At the SCAN level, C-type yttria shows a bulk modulus B of 150 GPa. Measurements on it find a bulk modulus of 145 GPa.